Simulation summary

Task: estimate the DFT-r2SCAN result for Sc5Ga3 (C2/m).
Answer: mean energy for a set of vacant lattice sites 1.91 eV

Task: estimate the DFT-r2SCAN result for Al5Co2Ta (I4/mmm, No. 139).
Answer: mean energy for a set of vacant lattice sites 1.44 eV

Task: estimate the DFT-r2SCAN result for GaAgPr (Imm2, No. 44).
Answer: mean energy for a set of vacant lattice sites 1.52 eV

Q: What does DFT-r2SCAN give for Cu3PtLa4 (Pm, No. 6)?
A: The mean energy for a set of vacant lattice sites is 1.33 eV.

Q: What does DFT-r2SCAN give for Y5Sn4 (Pnma)?
A: The mean energy for a set of vacant lattice sites is 1.72 eV.

Task: estimate the DFT-r2SCAN result for IrFe3Sc2 (P63/mmc, No. 194).
Answer: mean energy for a set of vacant lattice sites 2.68 eV

Task: estimate the DFT-r2SCAN result for Fe3AlSi2 (P-3m1).
Answer: mean energy for a set of vacant lattice sites 1.23 eV